Compound  Symmetry  System  Method  Remark  Result  experiment
Pb2ZrTiO6  P4mm  +0.75% uniaxial strain along [100]  PBEsol  doubtful  hole mass (harmonic mean over directions) 0.503 m_e  -
BaSrHfTiO6  Pmm2  under biaxial strain of -3% in the (001) plane  LDA  without LO-TO splitting  top optical phonon 910 cm-1  -
CrNbCN  R3m  -  vdW-DF  -  largest spin moment on one atom 2.217 μB  -
CdZn3SSe3  R3m  -  PET-OMAD-S+D3(BJ) (machine-learned potential)  -  energy of formation -0.62 eV/atom  -
gamma-MoC  P-6m2  uniaxially strained by -1% along [0001]  PBE  -  lattice constant a 2.923 Å; lattice constant c 2.799 Å; density 8.656 g/cm³; mean distance to the nearest neighbour 2.192 Å; shortest distance from C to its first shell of neighbours 2.192 Å; longest distance from C to its first shell of neighbours 2.192 Å  unstrained MoC (γ, P-6m2): a = 2.898, c = 2.809 Å (x-ray diffraction); unstrained MoC (γ, hexagonal, P-6m2): density 8.7 g/cm³
RuMo2Si6  P-3m1  pressure: 6 GPa  PBEsol  -  density of states within about 0.2 eV of the Fermi level 0.525 states/eV per atom  -
TiSnSSe3  -  2D slab, +2% uniaxial strain along the shortest lattice vector, other dimensions fixed  PET-OMAD-S (machine-learned potential)  -  lowest optical phonon at the zone centre (negative if imaginary) 52.08 cm⁻¹  -
Pb2CrN2  I4/mmm  -  rev-vdW-DF2  doubtful  spin polarisation near the Fermi level 85.62 %  -